C<sub>6</sub>H<sub>10</sub>N<sub>8</sub>S<sub>2</sub> (space group C2/c) by r2SCAN+rVV10 => theoretical min. direct gap 4.12 eV
MoFe<sub>2</sub>P<sub>12</sub> (space group Pbcn) by DFT-HSE06 => theoretical min. direct gap 1.02 eV, bandgap calculated with spin–orbit coupling (SOC) 0.64 eV
Li<sub>5</sub>CrF<sub>8</sub> (space group Cmmm) by r2SCAN+U => average QTAIM atomic volume of Li 2.9 Å³, average QTAIM atomic volume of Cr 7.3 Å³, average QTAIM atomic volume of F 14.3 Å³
Ba5Ag2F12 (space group C2/m) by r2SCAN + spin-orbit coupling => r2SCAN gap with SOC 3.10 eV
Ti<sub>4</sub>GeSe<sub>8</sub> (space group R-3m) by DFT-r2SCAN => T<sub>MFA</sub> 252 K, θ<sub>CW</sub> 249 K, magnon energy bandwidth 425 meV
LiGa<sub>2</sub>SbO<sub>6</sub> (space group C2/c) by DFT-r2SCAN => m*<sub>DOS</sub> (electrons) 0.34 mₑ, effective density of states in the conduction band at 300 K 4.9e+18 per cm³, CB1–CB2 separation 2.53 eV, effective mass of holes 3.0 mₑ, density-of-states mass m<sub>d</sub>* for holes 9.4 mₑ, valence-band effective DOS at 300 K 7.2e+20 per cm³
RbHoP4O12 (space group P21/c) by DFT-r2SCAN => splitting of the top two valence bands 0.00 eV
ilmenite-type zinc tin trioxide by DFT-r2SCAN => average QTAIM atomic volume of Zn 9.4 Å³, average QTAIM atomic volume of Sn 10.1 Å³, average QTAIM atomic volume of O 12.5 Å³
ordered SnTe<sub>0.75</sub>S<sub>0.25</sub> (space group Pmn2<sub>1</sub>) by r2SCAN + spin-orbit coupling => valence-band spin splitting Δ<sub>v</sub> 0.00 meV, CB spin splitting 73 meV
Cu5Al (space group P-62m) by DFT-r2SCAN => reflectance at 450 nm 58 %, reflectance at 550 nm 75 %, reflectance at 633 nm 84 %, reflectance at 650 nm 84 %
CsLi<sub>2</sub>Br<sub>2</sub>Cl (space group Cmcm) by r2SCAN+rVV10 => ΔE<sub>hull</sub> 21 meV per atom, cohesion energy 3.34 eV atom⁻¹, theoretical density 3.33 g cm⁻³
Co<sub>3</sub>RhAl<sub>4</sub> (space group P4/mmm) by DFT-r2SCAN => logarithmic volume derivative of the magnetic moment 2.93, bulk modulus 191 GPa
Zr4NiPd (space group P4/mcc) by DFT-r2SCAN => heat of formation -0.4 eV atom⁻¹
CdCl2-type CdBr2 (space group R-3m) by r2SCAN+rVV10 => number of 4d electrons per cadmium atom in filled states 10, normalized first moment of the occupied Cd 4d projected density of states about the VBM -7.00 eV, number of 4p electrons per bromine atom in filled states 5.6, normalized first moment of the occupied Br 4p projected density of states about the VBM -1.42 eV
AgHgGe<sub>2</sub>O<sub>6</sub> (space group C2/c) by DFT-r2SCAN => heat of formation -1.1 eV atom⁻¹
BaAg2Au4 (space group I4/mmm) by DFT-r2SCAN => plasma frequency ω<sub>p</sub> 4.67 eV, √⟨v_F²⟩ 7.14 ×10⁵ m/s, figure of merit ρ<sub>0λ</sub> 17.5 ×10⁻¹⁶ Ω m², lowest free-carrier plasma energy 3.71 eV, largest principal plasma frequency 5.08 eV, resistivity × MFP along the best axis 15.6 ×10⁻¹⁶ Ω m²
Y<sub>2</sub>AgGe<sub>2</sub> (space group P4/mbm) by DFT-r2SCAN => bulk resistivity times mean free path along the axis where the product is largest 19.3 ×10⁻¹⁶ Ω m²
TlMnCrO<sub>6</sub> (space group C2) by r2SCAN+U => magnetic moment 0.4 Bohr magnetons per atom
La<sub>2</sub>Au<sub>3</sub>Al<sub>4</sub>Sb (space group P-4m2) by DFT-r2SCAN => interband contribution to ε<sub>2</sub> at 0.5 eV 64, interband contribution to ε<sub>2</sub> at 0.75 eV 37, interband contribution to ε<sub>2</sub> at 1 eV 33, interband contribution to ε<sub>2</sub> at 1.25 eV 20, interband contribution to ε<sub>2</sub> at 1.5 eV 19, interband contribution to ε<sub>2</sub> at 2 eV 20
ErTl (space group Pm-3m) by DFT-r2SCAN => interband contribution to ε<sub>2</sub> at 3 eV 9.9, interband contribution to ε<sub>2</sub> at 5 eV 6.0
CuZn2Ga8 (space group C2/m) by DFT-r2SCAN => real relative permittivity (n² − k²) at 633 nm -28, Im(ε) at 633 nm 33
Mg<sub>6</sub>ZnVO<sub>8</sub> (space group P4/mmm) by r2SCAN+U => absolute value of the nuclear quadrupole coupling constant of vanadium 0.952 MHz, highest zero-field quadrupole resonance frequency of the V nuclei 0.204 MHz
ordered ZnSn<sub>0.5</sub>Ge<sub>0.5</sub>As<sub>2</sub> (space group I-4) by DFT-r2SCAN => Sn-site V<sub>zz</sub> -0.36 ×10²¹ V/m², Sn-site field-gradient asymmetry parameter 0.00, Ge-site V<sub>zz</sub> 0.41 ×10²¹ V/m², Ge-site field-gradient asymmetry parameter 0.00, absolute value of the nuclear quadrupole coupling constant of germanium 1.93 MHz, highest zero-field quadrupole resonance frequency of the Ge nuclei 0.322 MHz
TeSe<sub>2</sub> (space group P1) by r2SCAN+rVV10 => average QTAIM atomic volume of Te 33.8 Å³, average QTAIM atomic volume of Se 28.9 Å³